First-principles data

Crystal  System  Method  Remark  Result
Ga2O3 in the amorphous phase  O atom (bonded to 3 Ga; 3.86 Å from the defect) at interstitial H (charge +1; as a hydroxyl; nearest metals Ga at 2.3 Å, Ga at 2.6 Å, Ga at 2.7 Å, Ga at 2.7 Å and Ga at 2.9 Å)  DFT-r2SCAN  such values missed their lab check; a learned potential made the glass  C_Q (e²qQ/h) of ¹⁷O 4.93 MHz; electric field gradient asymmetry parameter 0.45
α-cristobalite SiO2(101) at a hydroxyl coverage of 4.9 nm⁻² (one OH per silanol Si)  reaction O-AlMe2* + H2O2 → O-AlMe(OOH)* + CH4 (co-reactant's ligand exchange; following O-H* + AlMe3 → O-AlMe2* + CH4; the grafted Al is bonded to one O and one OH of the surface), in-plane supercell area of 1.63 nm²  transition-state theory on HSE06-D3(BJ)//r²SCAN+rVV10  r2SCAN+rVV10 missed its lab check on barriers  base-10 logarithm of the forward reaction rate constant (s⁻¹) from the adsorbed complex at 300 °C 6.1; base-10 logarithm of the forward reaction rate constant (s⁻¹) from the adsorbed complex at 400 °C 7.0
shorted FeCAP made of (001)-oriented Pca21 HfO2 and Mo(110) electrodes  8 cation planes thick, bcc Mo strained to fit the film, abrupt single-domain model, polarization counted from cubic fluorite, with 1/2 H added for each outermost cation at its top interface, polarized toward the top interface, planes counted from the interface that the polarization points away from  r²SCAN+rVV10  not checked against measurements  local cation–anion polar displacement normal to the interface at cation plane 2 0.28 Å; local cation–anion polar displacement normal to the interface at cation plane 3 0.30 Å; local cation–anion polar displacement normal to the interface at cation plane 4 0.30 Å; local cation–anion polar displacement normal to the interface at cation plane 5 0.30 Å; local cation–anion polar displacement normal to the interface at cation plane 6 0.30 Å; local cation–anion polar displacement normal to the interface at cation plane 7 0.31 Å
unmodified RuAl (110) surface  ordered monolayer of the alkyne C20H38 (R-C≡CH → RCC* + ½ H2, R = octadecyl), areal density 5.32 nm⁻², 2-molecule supercell  BEEF-vdW on rev-vdW-DF2 geometries  not checked against measurements; r2SCAN+rVV10's magnetism here may be an artefact  SAM formation energy per molecule vs the unfunctionalized surface and gas-phase precursor (negative if exothermic) -2.66 eV; work function of the unfunctionalized surface 4.91 eV
clean Si(001)-2×1, calculated in a cell of four dimers  neutral N atom on Si's site, 1.18 nm² cell  r²SCAN+rVV10  includes a rearrangement of the surface; the dopant has lost some of that site's bonds  avg. N-host bond length (N in atomic layer 2) 1.81 Å
amorphous multicomponent oxide with In, Ga and Zn cations in a mole ratio of 3:2:1  O atom (bonded to 3 In and 1 Ga; 3.69 Å from the defect) at interstitial H (charge -1; as H on metal; nearest metals Zn at 1.8 Å, In at 1.9 Å, Ga at 2.6 Å, Ga at 3.0 Å and In at 3.0 Å)  DFT-r2SCAN  such values missed their lab check; a learned potential made the glass; usually not the lowest form at this charge  C_Q (e²qQ/h) of ¹⁷O -3.74 MHz; electric field gradient asymmetry parameter 0.80
the reaction RhCl(CO)2* → Rh(CO)2* + Cl* on Si-terminated MnP-type RhSi(011) (axes b < a < c) precovered with 7.6 CH3 per nm²  1.58 nm² cell  harmonic transition-state theory on RPBE//rev-vdW-DF2  the barrier may be too high, as the path starts above the reactants' lowest state; the layer rearranges into a higher form than its reference, and a lower one may exist; the search may have missed a lower arrangement of the layer; may be too fast, as any rise to the separated fragments isn't counted  log10 of the unblocked reaction probability per gas-surface encounter at 300 °C (no blocking by the layer) -17.3
breaking of the silicon-silicon bond in Si(SiH3)F2-SiH3 (a molecular model of silicon) by the HF2⁻ ion in water  1 additional explicit water molecule(s), 1 M etchant, competing associative route other than the lowest path found  ωB97M-V/SMD//B3LYP-D4  this method missed its lab check; rough, as a constrained structure stands in for a saddle; with so few waters the barrier may be far off  overall free-energy barrier ΔG‡ (25 °C, largest climb from the reactants or any earlier minimum) 61.5 kJ mol⁻¹
Hf(NH3)I2* → Hf(NH3)I* + I* on Hf/N-terminated HfN(100)  -  optB88-vdW//rev-vdW-DF2  the same calculation in rev-vdW-DF2 missed its lab check; the top lies below the separated reactants or products  activation energy from the adsorbed reactant 0.40 eV
amorphous InGaO_x (In/Ga = 1/1)  In atom (bonded to 5 O at 2.12 to 2.26 Å), defect-free quenched configuration #5  LAK on r²SCAN geometries  such values missed their lab check, which had only other elements; a learned potential made the glass; the sign means little, as η is near 1  ¹¹⁵In quadrupolar coupling constant C_Q -242 MHz
TiN(111), with a full layer of O in the places of the next N, and H on one O in three  Cl atom (in Cl3Ti; bonded to Ti; one of 3 alike) of the adsorbed product of the step O-H* + TiCl4 → O-TiCl3* + HCl, coverage 1.08 per nm²  RPBE ΔSCF on r²SCAN+rVV10 geometries  not checked against measurements; an idealized termination; the product may have lower forms  ΔBE(Cl 2p3/2) vs. Cl bonded to Ti in TiCl4(g) (adsorbate-free surface work function Φ added) -4.63 eV
corundum (aluminum(III) oxide)  nickel substitutional on aluminum (Ni(Al)), net spin moment: 2 μB for charge -1, 1 μB for charge -2  HISS  -  mass-weighted displacement ΔQ between charge states -1 and -2 2.51 amu^½ Å; maximum ionic displacement between the -1 and -2 charge states 0.27 Å
bare W(110)  ordered monolayer of the alcohol C10H5F17O (R-OH → RO* + ½ H2, R = 1H,1H,2H,2H-perfluorodecyl), 2.83 molecules per nm², 1 per cell  BEEF-vdW on rev-vdW-DF2 geometries  this kind of calculation missed its lab check; such changes were mostly too negative  work function change upon coating -0.70 eV
HI on the Si-terminated IrSi(011) surface (axes b < a < c) with a precoverage of 8.9 I per nm²  in-plane cell area 1.57 nm²  optB88-vdW//rev-vdW-DF2  the same calculation in rev-vdW-DF2 missed its lab check on clean surfaces  binding energy to the surface (negative if bound) -0.38 eV
formation of [TaCl4]⁻ together with rearranged [NiPr2]⁺ by electron impact on TaCl4(NiPr2)(g)  -  B2GP-PLYP-D3(BJ)//ωB97X-D3(BJ)  not checked against measurements; a ground state's spin is unsure  thermochemical threshold at 0 K 6.42 eV
m-hafnium(IV) oxide  magnesium substitutional on hafnium (Mg(Hf)), defect charge +1, spin moment 1 μB, n_def = 1×10²⁰ cm⁻³, scattering by free carriers excluded, direction-averaged  HSE06 (partly with r²SCAN force constants) + T-matrix and Boltzmann transport  the same calculation in r2SCAN missed its lab check on dopants that give free carriers; the defect's scattering is probably a little low; leaves out scattering by the defect's spin or reorientation; the host's anharmonic force constants fit less well than usual  lattice contribution to the thermal conductivity at 200 K 12.6 W/m·K; lattice contribution to the thermal conductivity at 400 K 7.33 W/m·K; lattice contribution to the thermal conductivity at 600 K 5.35 W/m·K